Simulation summary

Calculations on a neutral vacancy on the Mg sublattice (VMg) (site 2 of 2) in ordered Mg0.25Zn0.75O [P3m1] (relative to the pure elements, supercell of 48 atoms) with r2SCAN (remark: doubtful: it includes the strain energy of another functional's geometry) yield a ΔEf of 9.1 eV.